Calculated properties

Compound & Symmetry & System & Method & Remark & Binding energy of interstitial sulfur to the vacancy excluding ZPE (positive for attraction) [eV] & Zero-point-corrected vacancy binding energy E_bind of interstitial S (ZPE from r2SCAN, positive when binding is favorable) [eV] \\
\hline
niobium trialuminide (NbAl3) & I4/mmm & V_Nb–S complex, S adjacent to 8 Al & PBEsol on rescaled r2SCAN geometries & not checked against measurements & 4.02 & 4.05 \\